formula  symmetry  system  functional  remark  defect formation energy at mid-gap [eV]  most stable charge state with the Fermi level at midgap [e]
ZnMgSe2  P-4m2, tetragonal  Cl_{Se}, ordered alloy, chemical potentials referenced to the elemental phases  rev-vdW-DF2 with HSE06 band edges  not checked against measurements  -0.68  1